Computed values

SG4 gives Cd7ZnTe8 [P3m1] a formation energy from the elements of -0.33 eV atom⁻¹.
PBEsol gives Cu2AgZn [Pm, #6] an intrinsic resistivity at 300 K of 4.0 micro-ohm cm.